Calculated properties

dimerized Si(100) slab (2×1 reconstruction, one terminal H per dimer atom), band of the antisymmetric Si-O stretch of O bonded to C and Si (mixed with the skeletal bend at Si bonded to C, two O and Si; one mode per cell) at the reacting site after the step Si-H* + Si(nPr)(OMe)3 → Si-Si(nPr)(OMe)2* + MeOH, slab model with a cell area of 1.2 nm² by PBEsol (remark: the product may have lower forms) => harmonic normal-mode frequency 792 1/cm
Mo(CO)6 on the bare tungsten (110) surface, molecularly adsorbed at 0.88 per nm² by vdW-DF2 (remark: the same calculation in r2SCAN+rVV10 missed its lab check; at best metastable, as a reacted form is lower in r2SCAN+rVV10) => energy of adsorption, negative when adsorption is favorable -1.73 eV
wurtzite AlN with B on 16.7% of the cation sites, (0001) film at -3% biaxial strain, one quasi-random Al40B8N48 cell, single domain by r²SCAN+rVV10 (remark: linear only in small strains; functionals disagree widely) => clamped-ion e33 -0.66 C/m², internal-strain contribution to the piezoelectric constant e33 0.23 C/m²
previously adsorbate-free (100) face of MgO loaded with 11.4 HBr per square nanometer, in-plane supercell area: 1.41 nm2 by r²SCAN+rVV10 (remark: a rebuilt layer, which a real surface needn't reach) => E_VBM − E_vac for the upper half of the slab -7.25 eV, CBM of the slab's upper half vs. vacuum -2.90 eV
nitrogen substituting for oxygen in amorphous indium zinc oxide with In:Zn = 2:1, on a fourfold-coordinated O site with Zn (2.07, 2.10 Å) and In (2.17, 2.32 Å) neighbors in the defect-free host by HISS (remark: a learned potential made the glass; not checked against measurements, and a related check on crystals missed; a single hole may be bound too weakly; one site in one model) => (0/+) donor level below the conduction band 0.73 eV, (−/0) acceptor level below the conduction band 0.66 eV, (0/+) donor level above the valence band 2.05 eV, (−/0) acceptor level above the valence band 2.13 eV
β-Si3N4 in P63/m, interstitial Ti, net spin 3 μB at charge +1 and 2 μB at charge 0 by HISS (remark: one charge is never the lowest (negative U); such values missed their lab check) => emission linewidth at 0 K for hole capture by the 0 charge state 0.61 eV
a Ga dangling bond (backed by three N) near the interface of SiO2 on the polar faces of Al0.25Ga0.75N, 0.6 Å into the Al0.25Ga0.75N from interface 1, the metal face, (0001), of Al0.25Ga0.75N against SiO2, total charge 0, reaction: Ga• + HCl → Ga-Cl + H by HSE06 (remark: one path at one site in one model; the released atom ends up bonded, not free; an end point may not be fully relaxed; may include a change elsewhere in the stack; more than one step, with one saddle converged; not checked against measurements) => energy of the transition state with respect to the neutral dangling bond plus free HCl 0.97 eV
gaseous GaMe2(OtBu), name: (tert-butoxo)dimethylgallium by ωB97M-V//ωB97X-D3(BJ) (remark: not checked against measurements; the ion is at best metastable) => adiabatic electron affinity 0.00 eV, anion VDE 0.99 eV